Computed values

ThFeAsN (P4/nmm) was studied in r²SCAN, where its electron effective mass for density of states calculations equals 0.90 m_e, its effective DOS N_c (T = 300 K) equals 2.1e+19 cm^-3, its separation between the lowest conduction band and the next one of the same spin equals 0.29 eV, its effective mass of a hole (m*_h) equals 0.67 m_e, its effective hole mass for density of states calculations equals 1.5 m_e and its effective density of states at the valence band edge at room temperature equals 4.6e+19 cm^-3.